crystal & space group & case & theory & remark & donor level (1+/0) above Ev [eV] & donor level (1+/0) below Ec [eV] & acceptor level (0/1-) above Ev [eV] & acceptor level (0/1-) below Ec [eV] \\
\hline
orthorhombic C6H7N3O3 & #19 & nitrogen vacancy defect, site 4a at 0.19 0.93 0.87 & r2SCAN+rVV10 with HSE06 band edges & Its formation energy is below zero at every Fermi level, so either the crystal takes up this defect in bulk, or a competing phase that would limit it isn't listed & 0.69 & 4.52 & 3.73 & 1.48 \\